Calculated properties

SrCu₂In₅ (C2/m) by DFT (LDA) -> theoretical bandgap 0.0 eV
LaScPt₂O₈ (P1̄) by DFT-r2SCAN -> theoretical bandgap 0.0 eV
La₂Cu₂O₅ (Pbam), (010) face, 20.8 Å thick layer by DFT-HSE06 -> theoretical bandgap 0.0 eV
HfV6Sn6 (P6/mmm), (10-11) surface, 12.4 Å film by DFT-HSE06 -> theoretical bandgap 0.0 eV
IrRh₂Co₃Ni₂ (C2/m) by BEEF-vdW -> theoretical bandgap 0.0 eV
KHgS (C2/m) by PBE0@PBE -> theoretical bandgap 2.3 eV
Co₃Cu (R3̄m), (112̄0) face, 3.7 Å thick layer by AM05 -> theoretical bandgap 0.0 eV
ScZr₂Fe (Pnma), (001) face, 8.5 Å thick layer by HSE03 -> theoretical bandgap 0.0 eV
Pt₄Ag (R3̄m) by r2SCAN+SOC -> theoretical bandgap 0.0 eV
Pd4NiIn5 (P4/mmm), (110) surface, 6.8 Å film by DFT-HSE06 -> theoretical bandgap 0.0 eV
VCr₈ (I4/mmm), (110) face, 12.0 Å thick layer by DFT-HSE06 -> theoretical bandgap 0.0 eV
PbTe₂ (I4/mcm), (100) face, 6.9 Å thick layer by DFT-HSE06 (remark: doubtful) -> theoretical bandgap 0.2 eV
Fe₄Pd₄Ni (I4/mmm), (100) face, 8.0 Å thick layer by DFT-PBEsol -> theoretical bandgap 0.0 eV
InPO4 (I-4) by DFT-PBEsol -> theoretical bandgap 3.4 eV [observed: InPO4 (orthorhombic, Cmcm): band gap 4.5 eV]
Ni5As (C2/m), (110) surface, 12.2 Å film by LDA (VWN) -> theoretical bandgap 0.0 eV
CuBSe₂ (Pna2₁), (010) face, 7.3 Å thick layer by DFT-HSE06 -> theoretical bandgap 2.6 eV
BaCaBiBr (R-3m), (10-11) surface, 13.5 Å film by r2SCAN+rVV10 -> theoretical bandgap 2.0 eV
MnAsSe (P2₁/c), (001) face, 5.3 Å thick layer by DFT-HSE06 -> theoretical bandgap 0.0 eV
KNaCdSnS4 (I-4), (100) surface, 13.9 Å film by DFT-HSE06 -> theoretical bandgap 2.9 eV
KGaSe₂ (C2/c), (001) face, 10.7 Å thick layer by optB88-vdW -> theoretical bandgap 2.5 eV
K2Sn4Se5S3 (P1) by DFT-HSE06 -> theoretical bandgap 2.3 eV
Nb₂MnPd (P4/mmm), (110) face, 6.1 Å thick layer by DFT-HSE06 -> theoretical bandgap 0.0 eV
pseudobrookite Sc₂TiO₅, (001) face, 5.0 Å thick layer by HSE03 -> theoretical bandgap 4.3 eV
WSi2C3 (I-4m2), (100) surface, 4.7 Å film by DFT-HSE06 -> theoretical bandgap 0.4 eV
TaVB4 (P6/mmm), (11-20) surface, 7.6 Å film by DFT-HSE06 -> theoretical bandgap 0.0 eV
NaGeP (P63mc), (11-20) surface, 5.4 Å film by DFT (LDA) -> theoretical bandgap 0.9 eV
Sc₃GeN (P4/mbm), (101) face, 3.5 Å thick layer by DFT-HSE06 -> theoretical bandgap 0.4 eV
Mg₄Pt₅Al (P4/mmm) by DFT (LDA) -> theoretical bandgap 0.0 eV
SrNiSi2 (R3m), (11-20) surface, 5.8 Å film by DFT-HSE06 -> theoretical bandgap 0.0 eV
KNaZnO₂ (C2/c), (001) face, 8.9 Å thick layer by DFT-HSE06 -> theoretical bandgap 3.0 eV
W₃ZrS₆Te₂ (Imm2) by HSE06+D3(BJ) -> theoretical bandgap 0.0 eV
CsTiTe2 (C2/c), (001) surface, 11.8 Å film by PBEsol+DMFT -> theoretical bandgap 0.0 eV